DFT results

Q: What does r²SCAN give for neutral O in an interstitial position in C4Ta3Zr (space group R-3m) (supercell size: 32 atoms)?
A: The D(E) averaged from about 0.4 eV below to about 0.4 eV above EF is 0.270 states/eV per atom.

Q: What does AM05 give for a (110)-oriented BiNbZr2 surface (space group P4/mmm) (slab thickness = 7.8 Å)?
A: The D(E) averaged from about 0.2 eV below to about 0.2 eV above EF is 1.135 states/eV per atom.

Q: What does optPBE-vdW give for a neutral In-on-Ti antisite (site 2 of 3) in Ti5AuIn4 (space group P4/mmm) (40-atom cell, from the pure elements) (remark: doubtful: it includes the strain energy of another functional's geometry)?
A: The energy of formation is 1.08 eV.

Q: What does HSE give for InNOZn (space group Pca21)?
A: The calculated smallest valence-to-conduction band gap at the same k-point is 1.349 eV.